With r2SCAN meta-GGA, we obtain for LaPt$_{5}$Bi (space group R-3m, no. 166) (without spin polarization) a crystallographic density D$_{x}$ of 16.22 g/cm³, a cohesive energy of 5.62 eV/atom and a total density of states (TDOS) at E$_{F}$ of 0.492 per eV per atom.
With r2SCAN meta-GGA, we obtain for V2MoSi6 (space group C222) a formation enthalpy of -0.46 eV/atom.
Calculations on ErAgSn (space group P6$_{3}$mc, no. 186) with DFT (PBE) yield a mean atomic volume of 23.6 Å³ per atom.
With HSE06+D3, we obtain for Bi$_{2}$Se$_{3}$ (space group C2/m, no. 12) a total magnetic moment per atom of 0.00 μB per atom.
With r2SCAN meta-GGA, we obtain for Zr$_{2}$Fe$_{3}$Al (space group R-3m, no. 166) a total magnetic moment per atom of 0.00 μB per atom.
Calculations on PbO (space group Cmce) with rev-vdW-DF2 yield a total magnetic moment per atom of 0.00 μB per atom.
Calculations on UTi$_{4}$C$_{2}$N$_{3}$ (space group R-3m, no. 166) with r2SCAN meta-GGA yield a mean atomic volume of 10.6 Å³ per atom.
With r²SCAN+rVV10, we obtain for KYSiSe$_{4}$ (space group P2$_{1}$2$_{1}$2$_{1}$, no. 19) a total magnetic moment per atom of 0.00 μB per atom.
Calculations on BaPbBr$_{4}$ (space group P-1, no. 2) with r²SCAN+rVV10 yield a total magnetic moment per atom of 0.00 μB per atom.
Calculations on perovskite LaWN$_{3}$ with DFT (PBE) yield a total magnetic moment per atom of 0.00 μB per atom.
Calculations on Ag2VO4 (space group C2/m) with HSE06 hybrid DFT yield a theoretical E$_{gap}$ of 1.04 eV.
Calculations on K$_{2}$NiI$_{2}$Br$_{2}$ (space group I4/mmm, no. 139) with r²SCAN+rVV10 yield a mean atomic volume of 32.0 Å³ per atom.
With r2SCAN meta-GGA, we obtain for YS$_{2}$ (space group P2$_{1}$/c, no. 14) a theoretical E$_{g}$ (direct) of 1.49 eV.
With HSE06 hybrid DFT, we obtain for elpasolite Cs$_{2}$NaInF$_{6}$ a theoretical E$_{gap}$ of 7.82 eV.
With r2SCAN meta-GGA, we obtain for Ra$_{3}$BaCo$_{4}$O$_{12}$ (space group Pmm2, no. 25) (remark: the magnetic order is undecided) a highest magnetic moment on any atom of 0.76 μB, a magnetization of 0.17 T, an absolute spin polarisation at the Fermi level of 100 % and an E(lowest non-FM order) − E(FM) of 3 meV per magnetic atom.
Calculations on Fe2VF6 (space group C2/m) with r²SCAN+U yield a formation enthalpy of -2.65 eV/atom.